high-pressure orthorhombic FeP4; PBEsol+DMFT; maximum dynamically screened moment of a d shell in the paramagnetic state 0.051 Bohr magnetons; largest instantaneous d-electron local moment 1.496 Bohr magnetons
Rh3AsP (space group No. 24), (100) in-plane biaxial strain of +1.6%; PBEsol+DMFT; maximum dynamically screened moment of a d shell in the paramagnetic state 0.072 Bohr magnetons; largest instantaneous d-electron local moment 1.185 Bohr magnetons; mass enhancement m*/m 1.108
Sr2TiNbO6 (space group I4/m), +3% uniaxial strain along [110], other dimensions held; PBEsol+DMFT; maximum dynamically screened moment of a d shell in the paramagnetic state 0.163 Bohr magnetons; largest instantaneous d-electron local moment 1.432 Bohr magnetons; mass enhancement m*/m 1.253
MoCuAl4 (space group No. 139); PBEsol+DMFT; maximum dynamically screened moment of a d shell in the paramagnetic state 0.000 Bohr magnetons; largest instantaneous d-electron local moment 1.692 Bohr magnetons; mass enhancement m*/m 1.034
MgZr2Rh (space group No. 99), uniaxial strain ∥ [110]: +1.5%, transverse dimensions constant; PBEsol+DMFT; maximum dynamically screened moment of a d shell in the paramagnetic state 0.000 Bohr magnetons; largest instantaneous d-electron local moment 1.133 Bohr magnetons; mass enhancement m*/m 1.018
hexagonal Ti3Sn; PBEsol+DMFT; maximum dynamically screened moment of a d shell in the paramagnetic state 0.247 Bohr magnetons; largest instantaneous d-electron local moment 1.692 Bohr magnetons; mass enhancement m*/m 1.293
Ta2NbHfN4 (space group No. 25); PBEsol+DMFT; maximum dynamically screened moment of a d shell in the paramagnetic state 0.128 Bohr magnetons; largest instantaneous d-electron local moment 1.579 Bohr magnetons; mass enhancement m*/m 1.044
MoWN (space group No. 59); PBEsol+DMFT; maximum dynamically screened moment of a d shell in the paramagnetic state 0.063 Bohr magnetons; largest instantaneous d-electron local moment 1.722 Bohr magnetons; mass enhancement m*/m 1.062
BaPdO3 (space group No. 186); PBEsol+DMFT; maximum dynamically screened moment of a d shell in the paramagnetic state 0.000 Bohr magnetons; largest instantaneous d-electron local moment 1.110 Bohr magnetons
B19 MoIr, -3% uniaxial deformation along [001]; PBEsol+DMFT; maximum dynamically screened moment of a d shell in the paramagnetic state 0.109 Bohr magnetons; largest instantaneous d-electron local moment 1.759 Bohr magnetons; mass enhancement m*/m 1.075
Nb2Mn3Si (space group No. 166); PBEsol+DMFT; maximum dynamically screened moment of a d shell in the paramagnetic state 1.147 Bohr magnetons; largest instantaneous d-electron local moment 2.282 Bohr magnetons; mass enhancement m*/m 2.361
TiRuAl4 (space group No. 38); PBEsol+DMFT; maximum dynamically screened moment of a d shell in the paramagnetic state 0.167 Bohr magnetons; largest instantaneous d-electron local moment 1.650 Bohr magnetons; mass enhancement m*/m 1.155
LuCo2Ge2 (space group I4/mmm); PBEsol+DMFT; maximum dynamically screened moment of a d shell in the paramagnetic state 0.164 Bohr magnetons; largest instantaneous d-electron local moment 1.400 Bohr magnetons; mass enhancement m*/m 1.319
Sr2RuAuSi2 (space group No. 115); PBEsol+DMFT; maximum dynamically screened moment of a d shell in the paramagnetic state 0.062 Bohr magnetons; largest instantaneous d-electron local moment 1.409 Bohr magnetons; mass enhancement m*/m 1.036
BaNi2As2 (space group No. 12); PBEsol+DMFT; maximum dynamically screened moment of a d shell in the paramagnetic state 0.071 Bohr magnetons; largest instantaneous d-electron local moment 0.998 Bohr magnetons; mass enhancement m*/m 1.235
C54-TiSi2, (001) biaxial strain, ε_∥ = -3.6%, ε_⊥ = 0; PBEsol+DMFT; maximum dynamically screened moment of a d shell in the paramagnetic state 0.089 Bohr magnetons; largest instantaneous d-electron local moment 1.646 Bohr magnetons; mass enhancement m*/m 1.089
PdNi8 (space group No. 139); PBEsol+DMFT; maximum dynamically screened moment of a d shell in the paramagnetic state 0.375 Bohr magnetons; largest instantaneous d-electron local moment 1.044 Bohr magnetons; mass enhancement m*/m 2.416
FeCo2Sb (space group I4/mmm); PBEsol+DMFT; maximum dynamically screened moment of a d shell in the paramagnetic state 2.411 Bohr magnetons; largest instantaneous d-electron local moment 2.629 Bohr magnetons
VPd2Al (space group Fm-3m), on the lattice of VNi2Al; PBEsol+DMFT; maximum dynamically screened moment of a d shell in the paramagnetic state 1.378 Bohr magnetons; largest instantaneous d-electron local moment 2.308 Bohr magnetons; mass enhancement m*/m 2.105
TiV2S4Se2 (space group No. 164); PBEsol+DMFT; maximum dynamically screened moment of a d shell in the paramagnetic state 0.673 Bohr magnetons; largest instantaneous d-electron local moment 1.921 Bohr magnetons; mass enhancement m*/m 1.619
Nb3Ru2Mo (space group No. 38); PBEsol+DMFT; maximum dynamically screened moment of a d shell in the paramagnetic state 0.112 Bohr magnetons; largest instantaneous d-electron local moment 1.772 Bohr magnetons; mass enhancement m*/m 1.135
Ti4N2PAs (space group P-6m2); PBEsol+DMFT; maximum dynamically screened moment of a d shell in the paramagnetic state 0.069 Bohr magnetons; largest instantaneous d-electron local moment 1.551 Bohr magnetons; mass enhancement m*/m 1.161
CsNaMoCl6 (space group No. 149); PBEsol+DMFT; maximum dynamically screened moment of a d shell in the paramagnetic state 1.866 Bohr magnetons; largest instantaneous d-electron local moment 2.258 Bohr magnetons
TiGeSi (space group No. 15); PBEsol+DMFT; maximum dynamically screened moment of a d shell in the paramagnetic state 0.074 Bohr magnetons; largest instantaneous d-electron local moment 1.636 Bohr magnetons; mass enhancement m*/m 1.104